CdHgZn2Te4 (space group P-42m) by PET-OMat-S+D3(BJ) (machine-learned potential) => incompressibility 44 GPa
Cu$_{2}$AuAsSe$_{4}$ (space group I$\bar{4}$2m) by PBEsol => incompressibility 70 GPa
ZrPd3Si2 (space group P6/mmm) by HSE06 => incompressibility 171 GPa
ZrFe5 (space group F-43m) by PBEsol => incompressibility 183 GPa
Ag$_{4}$IClBr$_{2}$ (space group I$\bar{4}$) by PBEsol => incompressibility 36 GPa
CoPt$_{5}$Cu$_{6}$ (space group P$\bar{6}$2m) by EAM (force field) => incompressibility 185 GPa
Y$_{3}$AlO (space group Pm$\bar{3}$m) by WC => incompressibility 88 GPa
Ag$_{2}$FeSiS$_{4}$ (space group Fmm2) by r2SCAN => incompressibility 68 GPa
InLi₂RbBr₆ (space group R3̄, no. 148) by PBEsol => incompressibility 13 GPa
NaAgCdPbO4 (space group I-4) by PBEsol => incompressibility 72 GPa
MgCd$_{2}$ZnO$_{4}$ (space group Pmm2) by PET-MAD-S 1.6+D3(BJ) (machine-learned potential) => incompressibility 122 GPa
W$_{2}$RuNi (space group P4/mmm) by HSE06 => incompressibility 315 GPa
Li$_{2}$YBiTe$_{4}$ (space group P2/m) by rev-vdW-DF2 => incompressibility 35 GPa
Ga$_{7}$P$_{3}$Bi$_{2}$Sb$_{2}$ (space group R3m) by PET-OMat-S (machine-learned potential) => incompressibility 49 GPa
LaScGa$_{2}$ (space group P4/mmm) by PET-OMat-S (machine-learned potential) => incompressibility 62 GPa
KLi$_{2}$Bi (space group Pmmn) by rVV10 => incompressibility 16 GPa
MgZnSi$_{2}$P$_{4}$ (space group Cm) by PET-OMAD-S+D3(BJ) (machine-learned potential) => incompressibility 84 GPa
ScNiAs (space group F$\bar{4}$3m) by LDA => incompressibility 141 GPa
Sc$_{3}$Ag$_{2}$Zn (space group P4/mmm) by HSE06 => incompressibility 82 GPa
Ta$_{2}$V$_{3}$Ni (space group R$\bar{3}$m) by PET-OMat-S (machine-learned potential) => incompressibility 186 GPa
ScSbO$_{4}$ (space group P2$_{1}$/c) by MACE-MPA-0 (machine-learned potential) => incompressibility 167 GPa
Rh$_{2}$AgGe (space group P4/mmm) by PET-OMat-S (machine-learned potential) => incompressibility 172 GPa
Fe$_{5}$Ge (space group P$\bar{3}$m1) by HSE06 => incompressibility 148 GPa
SrCaAl$_{2}$ (space group Amm2) by HSE06 => incompressibility 27 GPa